Formula & Space group & Case & Theory & Remark & Result \\
\hline
TaGaSrO5 & C2/c, #15 & O vacancy (V_O), crystallographic site 8f, atomic coordinates (0.2, 0.44, 0.91) & DD-RSH-CAM & further charges may be stable & transition level ε(2+/0) measured from the VBM 4.55 eV; transition level ε(2+/0) measured down from the CBM 2.26 eV \\
GaGeO3 & P-31m, #162 & Ga vacancy (V_Ga) & DFT-HSE06 & - & transition level ε(2−/3−) measured from the VBM 2.00 eV; transition level ε(2−/3−) measured down from the CBM 1.93 eV \\
elpasolite Cs2NaScF6 & Fm-3m & interstitial F & r2SCAN with HSE06 band edges & - & transition level ε(+/0) measured from the VBM 1.31 eV; transition level ε(+/0) measured down from the CBM 8.14 eV; transition level ε(0/−) measured from the VBM 2.98 eV; transition level ε(0/−) measured down from the CBM 6.46 eV \\
MgZnO2 & Pmc21 & O vacancy, site 2a at 0 0.16 0.62 & DD-RSH-CAM & further charges may be stable & transition level ε(2+/0) measured from the VBM 3.74 eV; transition level ε(2+/0) measured down from the CBM 2.00 eV \\
sinoite (disilicon dinitride oxide) & - & B-B pair (B_Si–B_Si) & DFT-HSE06 & - & transition level ε(−/2−) measured from the VBM 2.53 eV; transition level ε(−/2−) measured down from the CBM 4.07 eV \\
WScN3 & P21/m, #11 & N vacancy (V_N), Wyck. 2e, frac. coords [0.78, 0.25, 0.76] & DD-RSH-CAM & further charges may be stable & transition level ε(3+/2+) measured from the VBM 1.87 eV; transition level ε(3+/2+) measured down from the CBM 1.03 eV; transition level ε(2+/+) measured from the VBM 2.07 eV; transition level ε(2+/+) measured down from the CBM 0.84 eV \\
InCuGeSe4 & I-4, #82 & Se-site N (N_Se) & DFT-HSE06 & - & transition level ε(0/−) measured from the VBM 0.65 eV; transition level ε(0/−) measured down from the CBM 1.09 eV \\
Ra2SrSe3 & P-3m1 & Ra on Sr's site & DD-RSH-CAM & further charges may be stable & transition level ε(2+/0) measured from the VBM 0.12 eV; transition level ε(2+/0) measured down from the CBM 3.48 eV \\
Sc3YO6 & P21/m, #11 & Y vacancy (V_Y) & r2SCAN with HSE06 band edges & further charges may be stable & transition level ε(+/−) measured from the VBM 0.63 eV; transition level ε(+/−) measured down from the CBM 3.64 eV; transition level ε(−/2−) measured from the VBM 0.66 eV; transition level ε(−/2−) measured down from the CBM 3.61 eV; transition level ε(2−/3−) measured from the VBM 1.31 eV; transition level ε(2−/3−) measured down from the CBM 2.95 eV \\
spinel tin nitride & Fd-3m, #227 & N-site S (S_N) & DFT-HSE06 & - & transition level ε(+/0) measured from the VBM 1.64 eV; transition level ε(+/0) measured down from the CBM 0.00 eV \\
yttrium indium oxide & P63cm, #185 & Y vacancy (V_Y), 4b site (1/3, 2/3, 0.04) & r2SCAN with HSE06 band edges & - & transition level ε(2−/3−) measured from the VBM 1.80 eV; transition level ε(2−/3−) measured down from the CBM 1.77 eV \\
ordered Mg0.5Cd0.5Te & P-4m2, #115 & Cd-site Pr (Pr_Cd) & r2SCAN+rVV10 with HSE06 band edges & further charges may be stable; 4f levels left out & transition level ε(+/−) measured from the VBM 2.24 eV; transition level ε(+/−) measured down from the CBM 0.13 eV \\
Zn4O9As2 & P21/c, #14 & O vacancy (V_O), Wyck. 4e, frac. coords [0.49, 0.17, 0.01] & r2SCAN with HSE06 band edges & further charges may be stable & transition level ε(2+/0) measured from the VBM 2.66 eV; transition level ε(2+/0) measured down from the CBM 1.15 eV \\
ordered Hg0.5Zn0.5Se & Pna21, #33 & Zn-site Li (Li_Zn) & DFT-HSE06 & - & transition level ε(0/−) measured from the VBM 0.05 eV; transition level ε(0/−) measured down from the CBM 1.02 eV \\
4H-SiC & P63mc & interstitial C next to interstitial N & DFT-HSE06 & - & transition level ε(+/−) measured from the VBM 2.65 eV; transition level ε(+/−) measured down from the CBM 0.49 eV \\
Sc3In3ZrSe8 & R-3m & Al on Zr's site & r2SCAN+rVV10 with HSE06 band edges & - & transition level ε(0/−) measured from the VBM 0.00 eV; transition level ε(0/−) measured down from the CBM 0.29 eV \\
BeZnTe2 & Pmn21, #31 & Zn-site Li (Li_Zn) & DFT-HSE06 & - & transition level ε(0/−) measured from the VBM 0.06 eV; transition level ε(0/−) measured down from the CBM 2.56 eV \\
beta-GeS2 & P21/c & N on S's site, site 4e at 0.07 0.17 0.6 & r2SCAN+rVV10 with HSE06 band edges & - & transition level ε(0/−) measured from the VBM 1.36 eV; transition level ε(0/−) measured down from the CBM 2.11 eV \\
beta-Si3N4 & P63/m & C on Si's site next to interstitial O & PBE0 & C_Si–O_i(0) can rearrange into a lower defect; C_Si–O_i can rearrange into a lower defect & transition level ε(0/2−) measured from the VBM 3.05 eV \\
kyanite (Al2SiO5) & P-1 & interstitial Al & r2SCAN with HSE06 band edges & further charges may be stable & transition level ε(3+/2+) measured from the VBM 4.94 eV; transition level ε(3+/2+) measured down from the CBM 2.76 eV; transition level ε(2+/+) measured from the VBM 5.10 eV; transition level ε(2+/+) measured down from the CBM 2.60 eV; transition level ε(+/0) measured from the VBM 7.61 eV; transition level ε(+/0) measured down from the CBM 0.09 eV \\
α-tin selenide & Pnma, #62 & Sn on the Se site (Sn_Se) & r2SCAN+rVV10 with HSE06 band edges & - & transition level ε(−/2−) measured from the VBM 0.71 eV; transition level ε(−/2−) measured down from the CBM 0.34 eV \\
barium metaniobate & Pbam, #55 & H interstitial (H_i) & DFT-HSE06 & - & transition level ε(+/−) measured from the VBM 3.86 eV; transition level ε(+/−) measured down from the CBM 0.22 eV \\
grossular (Al2Ca3Si3O12) & - & H interstitial (H_i) & DFT-HSE06 & - & transition level ε(+/−) measured from the VBM 4.72 eV; transition level ε(+/−) measured down from the CBM 2.35 eV \\
monoclinic HfO2 & P21/c & Al on Hf's site & r2SCAN with HSE06 band edges & - & transition level ε(0/−) measured from the VBM 1.16 eV; transition level ε(0/−) measured down from the CBM 4.53 eV \\